Simulation summary

Cd4 S2 Se1 Te1 (Cm) / LAK (remark: doubtful) / hole effective mass mh* harmonically averaged over directions 0.371 m₀
As1 Mg1 P1 (Pna2_1) / vdW-DF-cx / hole effective mass mh* harmonically averaged over directions 0.843 m₀
Ag1 Bi1 O1 Se1 (P4/nmm) / DFT (PBEsol) / hole effective mass mh* harmonically averaged over directions 0.361 m₀ / modulus of rigidity (Hill average) 37.15 GPa / E_Hill 97.06 GPa / c11 141.9 GPa / c12 78.07 GPa
Bi2Sb2Te3Se3, sheet / PBEsol+D3 / hole effective mass mh* harmonically averaged over directions 0.488 m₀
Al1 Cs2 H5 (P4/mmm) / DFT (r2SCAN) / hole effective mass mh* harmonically averaged over directions 1.007 m₀ / modulus of rigidity (Hill average) 14.62 GPa / E_Hill 35.04 GPa / c11 42.05 GPa / c12 -0.16 GPa / c13 11.20 GPa
I2 O2 Sr2 Zn1 (I4/mmm), two-dimensional (2D) nanosheet, 3 layers / rVV10 / hole effective mass mh* harmonically averaged over directions 0.508 m₀
Ac1 Br1 F1 I1 (R3m), two-dimensional (2D) nanosheet, 3 layers / r2SCAN+D3(BJ) / hole effective mass mh* harmonically averaged over directions 0.750 m₀
In2GeTe6 (C2/c) / vdW-DF2 / hole effective mass mh* harmonically averaged over directions 0.743 m₀
Ag3 P1 S3 (R3c) / DFT-LDA / hole effective mass mh* harmonically averaged over directions 0.581 m₀
Ba1 Ca4 P2 Sb2 Sr1 (I4mm) / SCAN+rVV10 (remark: doubtful) / hole effective mass mh* harmonically averaged over directions 2.102 m₀
Al1 Ga3 In1 Sb5 (Cm) / r2SCAN+D3(BJ) / hole effective mass mh* harmonically averaged over directions 0.084 m₀
orthorhombic zinc tin nitride (Pna2_1) / DFT (r2SCAN) / hole effective mass mh* harmonically averaged over directions 0.235 m₀